DFT results

Crystal, Symmetry, System, Functional, Remark, Result
"Si(111), with one CH3 on each top Si atom", -, "etch step (*Si)3Si(CH3) + H2O(g) → (*Si)2Si(CH3)(OH) + *SiH (H2O breaking the Si-Si back bond), 1.15 nm² cell", HSE06-D3(BJ)//r2SCAN+rVV10, r2SCAN+rVV10 missed its lab check on barriers, Ea (from the adsorbed state) 2.85 eV; E(TS) − E(separated reactants) 2.74 eV; backward barrier 1.83 eV; overall forward barrier (maximum energy rise between any two states in reaction order) 2.85 eV
amorphous InGaZnO4 capped with amorphous Al2O3, -, added F atom (bonded to 2 Al at 1.76 to 1.98 Å with an angle of 113°; 4.2 Å into the amorphous Al2O3 from the interface) at an O vacancy with added 2 F (charge 0; 5.6 Å into the amorphous Al2O3 from the interface) in a stack, HSE06, one small model of the interface, IAO atomic charge of fluorine in the electronic ground state -0.49 e
"amorphous mixed oxide of indium, gallium and zinc in the atomic proportions 1:3:2", -, "Ga atom (bonded to 4 O; 2.62 Å from the defect) at interstitial H (charge -1; as H on metal; nearest metals Ga at 1.6 Å, Zn at 2.0 Å, Ga at 2.6 Å, Ga at 2.9 Å and Ga at 3.0 Å)", r2SCAN, such values missed their lab check; a learned potential made the glass; usually not the lowest form at this charge, quadrupole interaction constant C_Q of the ⁷¹Ga nucleus 11.1 MHz; asymmetry parameter of the nuclear quadrupole interaction 0.34
bare amorphous InGaZnO4, -, "C atom (in C4H10In; bonded to 2 H, C and In; one of 2 alike) of reacted InEt3 (split into C4H10In (on O) and C2H5 (on In)), coverage 0.86 per nm²", HSE06 ΔSCF on r2SCAN+rVV10 geometries, "not checked against measurements; one small patch, and a learned potential made the glass; other products may be lower", "core-level C 1s binding-energy shift (relative to C bonded to 2 H, C and In in gaseous InEt3) 0.43 eV"
3C-silicon carbide, -, "Mo-on-C substitution, using elemental reference phases for the atomic chemical potentials", HSE06, a hybrid suits this metal reservoir poorly; not checked against measurements, formation energy with the Fermi level at midgap 7.23 eV; preferred defect charge q with the electron chemical potential at mid-gap 2 e; formation energy at the VBM for charge state +2 5.00 eV; formation energy at the VBM for charge state +1 6.18 eV; formation energy at the VBM for charge state 0 7.98 eV
one Ge atom filling a monovacancy 2.3 Å beneath the Pt(111) surface, -, -, RPBE on rescaled rev-vdW-DF2 geometries, the same calculation in rev-vdW-DF2 missed its lab check on pure metals, "substitutional formation energy E_form (Ge supplied by solid germanium, Pt removed to solid platinum) -1.02 eV; segregation energy E_seg with respect to the same type of site at a depth of 4.6 Å (negative if this site is favoured) -0.17 eV"
silicon at the coincidence interface joining Ru(0001) to β-Si3N4(0001), -, "solute on an Ru site, 1.2 Å from the interface, 1.58 nm²/solute, 25:3 matched surface cells, rotated 30°, Si3N4 strained by 2.6%/2.6%", r2SCAN, "not checked against measurements; an idealized interface, with no sites tried inside the Si3N4", segregation energy ΔE_seg from a bulk Ru substitutional site (negative if bound) -0.34 eV
gallium nitride, -, "Ge-on-Ga substitution, +1 charge state, 1 × 10²⁰ defects per cm³, excluding scattering by free carriers, isotropic average", r2SCAN + T-matrix and Boltzmann transport, this method missed its lab check on dopants that give free carriers; the defect's scattering is probably a little low, lattice thermal conductivity at 300 K with defect scattering from force-constant changes only 209 W/mK
tantalum, No. 229, Ru substituting for Ta at the unstable stacking fault for 1/2[1-11] slip on (110), r2SCAN, not checked against measurements, "ΔE_seg (site adjacent to the fault plane, nearest position, negative = segregation favored) 0.262 eV; segregation energy at the lowest-energy site near the fault (negative = bound) 0.017 eV; change in fault energy per 1% of sites, estimated for a dilute random solid solution 17.1 mJ/m²"
polar dissociation of an isolated AlH3(PH3) molecule to AlH2(PH3)⁺ and H⁻ by electron impact, -, -, PBE0-D3(BJ)//ωB97X-D3(BJ), not checked against measurements, 0 K thermochemical threshold energy 8.80 eV
methylated amorphous SiO2 with 2.8 Si-CH3/nm² and 1.4 OH/nm² (model of SiOCH), -, "reaction GeH4 → GeH3* + H* (with the H going to the surface's O, opening one of the surface's Si-O bonds), 1.45 nm² supercell", rev-vdW-DF2//r2SCAN+rVV10, r2SCAN+rVV10 missed its lab check on barriers; a lower path may exist; one patch of a glass that a learned potential made; the slab may have a lower form, activation barrier relative to the adsorbed state 2.68 eV; apparent barrier (transition state vs. separated reactants) 2.39 eV
antipolar orthorhombic (Pbca) HfO2 with Si on 6.25% of the cation sites, -, "clamped to the polar phase's (111) plane at -2% biaxial strain, in its own lowest orientation, one quasi-random Hf30Si2O64 cell", r2SCAN+rVV10, not checked against measurements, relative energy with respect to the ferroelectric Pca2_1 film -1.4 meV per formula unit
"polar orthorhombic (Pca21) ZrO2 with Y on 12.5% of the cation sites and compensating vacancies on 3.12% of the O sites, with the dopants filling adjacent cation planes in turn, normal to the polar phase's b axis", -, "mechanically free, Zr28Y4O62 cell, homogeneous polarization reversal along the pathway through the tetragonal polymorph", r2SCAN, the polar phase is strongly distorted; includes an atom's hop to another site, "½ΔP on switching, c-axis component 31.2 μC/cm²"
tantalum carbide, No. 225, "vacancy-mediated migration of Mn, C-site substitutional–vacancy pair, vacancy also on the C site", PBEsol on r2SCAN geometries, the same calculation in r2SCAN missed its lab check, extrinsic diffusion activation energy (fixed vacancy concentration) 2.00 eV
"aqueous conversion of [Mn(C3H2O4)(H2O)4] (octahedral, sextet, ligand bound by 2 carboxyl O) to [Mn(C3H2O4)(H2O)5] (octahedral, sextet, ligand bound by 1 carboxyl O)", -, "balanced by liquid water; ligand, in any protonation state: malonate", ωB97M-V/SMD//B3LYP-D4 with 12 explicit outer waters and a learned potential's vibrations, not checked against measurements; unsure by about 10 kJ/mol, Gibbs energy change under standard-state conditions at 25 °C 9.0 kJ mol⁻¹
gaseous B(CF3)2, -, name: bis(trifluoromethyl)boron, ωB97M-V//ωB97X-D3(BJ), a ground state's spin is unsure, E(anion//anion) − E(anion//neutral) -0.44 eV
gaseous Zr(OH)4, -, name: tetrahydroxozirconium, ωB97M-V//ωB97X-D3(BJ), not checked against measurements, vertical ionization potential 11.06 eV; IE_ad 10.33 eV
gas-phase dissociation MoCp(CO)3⁺ → Mo(CO)3 + Cp⁺, -, -, ωB97M-V//ωB97X-D3(BJ), not checked against measurements, dissociation energy at 0 K 5.23 eV
tungsten, No. 229, "randomly distributed H interstitials, 6.0 for every 100 atomic sites of the perfect crystal", PBEsol, -, shortest H–H distance 2.86 Å; smallest separation between any hydrogen atom and its nearest tungsten neighbour 1.81 Å; shortest W–W distance 2.64 Å
CuI adsorbed on Al-terminated θ-CuAl2(001) precovered with 10.9 Al per nm², -, surface cell area 1.46 nm², optB88-vdW//rev-vdW-DF2, the same calculation in rev-vdW-DF2 missed its lab check on clean surfaces; an adsorbed state may be short-lived; it may split as it lands, Ead (negative = bound) -3.58 eV; adsorption energy relative to that on the clean surface (positive = destabilized) -0.39 eV
an extra F atom in amorphous Ti35Si22N43, -, "mean over cells, most stable site half filled in equilibrium with ideal F2 gas", RPBE on rescaled r2SCAN geometries, "not checked against measurements; the glass itself settled at a site, which makes this unsure; a learned potential made the glass", log₁₀(P_gas/1 bar) at T = 25 °C -118.0; log₁₀(P_gas/1 bar) at T = 100 °C -92.6; log₁₀(P_gas/1 bar) at T = 400 °C -47.7
gaseous Ir(iPr-amd), -, "name: (N,N'-diisopropylacetamidinato)iridium", r2SCAN-D4//ωB97X-D3(BJ), not checked against measurements; a ground state's spin is unsure, "EA (adiabatic, to the rearranged anion) 0.83 eV; vertical detachment energy of the rearranged anion 1.34 eV"
aqueous half-reaction [Fe(H3SiO4)(H2O)5]²⁺ + e⁻ ⇌ [Fe(H3SiO4)(H2O)5]⁺, -, "ligand, in any protonation state: silicate", r2SCAN-D4/SMD//B3LYP-D4 with 12 explicit outer waters, the method's mean absolute error on like measurements is 0.30 V, standard reduction potential E° versus the standard hydrogen electrode 0.07 V
CH4 adsorbed on Si-terminated MnP-type RhSi(011) (axes b < a < c), -, -, detailed balance with unit sticking on r2SCAN+rVV10//rev-vdW-DF2, the same calculation in rev-vdW-DF2 missed its lab check on binding energies, log10 of the thermal desorption rate constant k_des in s⁻¹ at 200 °C 11.0; log10 of the thermal desorption rate constant k_des in s⁻¹ at 300 °C 11.1; log10 of the thermal desorption rate constant k_des in s⁻¹ at 400 °C 11.2